rhombohedral Cd5SSe3Te (R3m) by DFT (r2SCAN) -> directionally averaged hole effective mass (harmonic mean) 0.289 m_0
rhombohedral ordered Ge0.75Sn0.25 (R3m) by OFR2 (remark: doubtful: it includes the strain energy of another functional's geometry) -> ΔE_f 0.05 eV/atom
Hf4RhAu (P4/mmm) by DFT (r2SCAN) -> lattice parameter a 3.239 Å, cell length c 11.15 Å, density ρ 14.40 g/cm^3, nearest-neighbor distance averaged over all atoms 2.894 Å, mean nearest-neighbour (NN) distance of gold for a coordination number of 12 3.057 Å
orthorhombic MgSn2Bi2 (Cmc21), lattice fixed to that of MgSn2Sb2 by DFT (r2SCAN) -> wavenumber of the lowest-lying optical phonon at the Brillouin zone centre (negative if imaginary) 17.01 cm^-1
triclinic Bi2Sb4O8S (P-1) by DFT (r2SCAN) -> wavenumber of the lowest-lying optical phonon at the Brillouin zone centre (negative if imaginary) 47.38 cm^-1
triclinic C5H3ClN2O2 (P1), P = 4 GPa by SevenNet-0+D3(BJ) (machine-learned potential) -> wavenumber of the lowest-lying optical phonon at the Brillouin zone centre (negative if imaginary) 62.92 cm^-1
monoclinic HfSnSe2Te2 (C2/m) by DFT-LDA (remark: doubtful: it includes the strain energy of another functional's geometry) -> ΔE_f -0.57 eV/atom
FeBiTe (P21/c) by DFT (r2SCAN) (remark: doubtful: the cells may differ in a second way, such as a distortion that only some of them made, so their differences needn't come from the stated change; without LO-TO splitting) -> top zone-centre optical mode 278 cm^-1
TaAgGe2 (P4/nmm) by hybrid DFT (HSE06) -> ΔE_f -0.06 eV/atom
cubic Fe (Fm-3m) by DFT (PBEsol) (remark: doubtful) -> average DOS within approximately ±0.4 eV of the Fermi level 1.621 states/eV per atom
cubic LiAgSe (F-43m) by DFT (r2SCAN) -> V/N 19.8 Å³ per atom
triclinic ordered MgAs0.5P3.5 (P1), under biaxial strain of +2% in the (001) plane by PET-MAD-S 1.6 (machine-learned potential) (remark: without LO-TO splitting) -> top zone-centre optical mode 451 cm^-1